Mo(110) with adsorbed MoO2(CH3)Cl / rev-vdW-DF2 (remark: this method missed its lab check) / E_form (ref. Mo(s), CH4(g), HCl(g), H2O(g), H2(g)): -3.56 eV